[HSE06] Ru2PtGa4 (I4/mmm) (remark: without LO-TO splitting): top optical phonon = 269 cm⁻¹
[PBEsol] Pb3ZnS4 (P4/mmm): volume = 24 Å³ per atom
[PBEsol] GaAl3N3As (Pm), +1.6% uniaxial strain along [100]: density of states within about 0.2 eV of the Fermi level = 0.078 states/eV per atom, energy relative to the unstrained cell = 2.377 meV/atom, uniaxial stress, positive in tension = 3.653 GPa
[rVV10] Ti2TaSn (Fm-3m): calculated band gap = 0.0 eV